Simulation summary

## sodium bromate (NaBrO3) (P213)
r2SCAN results
formation energy: -0.61 eV/atom
experiment: formation enthalpy -343 kJ/mol (cubic, 298 K)

## BaSrBiTaO6 (R3)
HSE06 results
calculated least direct gap: 3.80 eV
calculated band gap with spin-orbit coupling: 3.24 eV
density: 7.69 g/cm³
energy above competing phases: 53 meV/atom